TiCu3Al2 (P63/mmc, #194), zinc atom occupying an aluminum lattice site, 1 in 12 / HSE (remark: doubtful: it includes the strain energy of another functional's geometry) / ΔE_sub 0.6 eV
PbSnTe2 (Amm2, #38), gallium atom occupying a tin lattice site, 1 in 6 / PET-OMat-S (machine-learned potential) (remark: doubtful: it includes the strain energy of another functional's geometry) / ΔE_sub 0.4 eV
BiSb2Te3 (P-3m1, #164), phosphorus atom occupying a tellurium lattice site (next to 3 Sb), 1 in 18 / PET-OMAD-S+D3(BJ) (machine-learned potential) / ΔE_sub 0.6 eV
SrZn5 (P6/mmm, #191), gallium atom occupying a zinc lattice site (6-fold site), 1 in 30 / PET-OMat-S (machine-learned potential) / ΔE_sub 0.0 eV
MgSn3 (I4/mmm, #139), gallium atom occupying a tin lattice site (site 2 of 2), 1 in 24 / BEEF-vdW (remark: doubtful: it includes the strain energy of another functional's geometry) / ΔE_sub -0.1 eV
B2 NiMn (Pm-3m), Ge substituting for Mn, 1 in 16 / r2SCAN+rVV10 (remark: doubtful: it includes the strain energy of another functional's geometry) / ΔE_sub 0.3 eV
Te3As4 (R-3m, #166), phosphorus atom occupying an arsenic lattice site (3-fold site), 1 in 16 / r2SCAN+D3(BJ) / ΔE_sub 0.3 eV
NbMoSi2C4 (P3m1, #156), tantalum atom occupying a molybdenum lattice site, 1 in 4 / HSE / ΔE_sub -1.5 eV
Mg2C3 (C2/m, #12), germanium atom occupying a carbon lattice site (5-fold site), 1 in 24 / HSE (remark: doubtful: it includes the strain energy of another functional's geometry) / ΔE_sub 2.4 eV
V3AlC2 (P63/mmc), B substituting for C, 1 in 16 / PET-OMat-S (machine-learned potential) / ΔE_sub 0.4 eV
Cs2MoBr6 (Fm-3m, #225), aluminum atom occupying a molybdenum lattice site, 1 in 4 / PET-OMat-S (machine-learned potential) / ΔE_sub -1.7 eV
HfAuIn (P-6m2, #187), aluminum atom occupying an indium lattice site, 1 in 12 / GGA-PBEsol / ΔE_sub -0.7 eV
Nb4N5 (I4/m, #87), oxygen atom occupying a nitrogen lattice site (5-fold site), 1 in 20 / SevenNet-l3i5 (machine-learned potential) / ΔE_sub -1.6 eV
Gd2ZnO4 (C2/m, #12), aluminum atom occupying a zinc lattice site, 1 in 4 / r²SCAN / ΔE_sub -2.5 eV
La2PtAl3 (R-3m, #166), zinc atom occupying an aluminum lattice site, 1 in 12 / GGA-PBEsol / ΔE_sub 0.4 eV
CdHgS2 (R3m, #160), zinc atom occupying a mercury lattice site, 1 in 7 / DFT-LDA (remark: doubtful: it includes the strain energy of another functional's geometry) / ΔE_sub -1.2 eV
Y2GaTe (C2/c, #15), aluminum atom occupying a gallium lattice site, 1 in 10 / r²SCAN / ΔE_sub 0.5 eV
SrPd4Si (Pmma, #51), barium atom occupying a strontium lattice site, 1 in 4 / r²SCAN / ΔE_sub 0.4 eV
U2N2Te (I4/mmm, #139), carbon atom occupying a nitrogen lattice site, 1 in 10 / MACE-MPA-0 (machine-learned potential) / ΔE_sub 2.5 eV
HfGeO4 (I41/a, #88), palladium atom occupying a hafnium lattice site, 1 in 8 / HSE (remark: doubtful: it includes the strain energy of another functional's geometry) / ΔE_sub 12.9 eV
Rb3SbF6 (R3, #146), hafnium atom occupying an antimony lattice site, 1 in 4 / AM05 (remark: doubtful: it includes the strain energy of another functional's geometry) / ΔE_sub -4.8 eV
SrZnSb2 (P4/nmm), Y substituting for Sr, 1 in 8 / GGA-PBEsol / ΔE_sub 0.0 eV
B20 NiSi (P213), Rh substituting for Ni, 1 in 16 / r2SCAN+rVV10 / ΔE_sub -0.8 eV
Ti3Ni (Pm-3n), Hf substituting for Ti, 1 in 24 / vdW-DF3-opt2 (remark: doubtful: it includes the strain energy of another functional's geometry) / ΔE_sub 0.3 eV